Compound & Case & Method & Remark & Result \\
\hline
the reaction Si3H8* → SiH3SiHSiH3* + H* on Si-terminated CoSi2(111) precovered with 2.7 Me-amd per nm² & 1.49 nm² cell, Me-amd: N,N'-dimethylacetamidinate & harmonic transition-state theory on rev-vdW-DF2 & this method missed its lab check on clean surfaces' barriers; the layer rearranges into a lower form than its reference; the layer has a lower arrangement that the search missed; the surface itself rearranges; the layer rearranges into a higher form than its reference, and a lower one may exist & 300 °C reverse rate constant per site at unit coverages, log10(k/s⁻¹) 5.7 \\
Si₂H₆* dissociation to SiH₃SiH₂* and H* on the Ni/Si-terminated NiSi(111) surface at a preadsorbed CH₂CHCH₂ coverage of 1.7 nm⁻² & surface cell area 1.16 nm² & harmonic transition-state theory on r²SCAN+rVV10//rev-vdW-DF2 & the same calculation in rev-vdW-DF2 missed its lab check on clean surfaces' barriers & 300 °C reverse rate constant per site at unit coverages, log10(k/s⁻¹) 0.6; log10 of the reactive sticking coefficient at 300 °C, neglecting site blocking by the layer 0.0 \\
SiH₄* + Cl* → SiH₃* + HCl* on Ru(0001) (5.9 Cl/nm² precoverage) & surface cell area 1.02 nm² & harmonic transition-state theory on rev-vdW-DF2 & this method missed its lab check on clean surfaces' barriers; may be too fast, as any rise to the separated fragments isn't counted & 300 °C reverse rate constant per site at unit coverages, log10(k/s⁻¹) 4.1 \\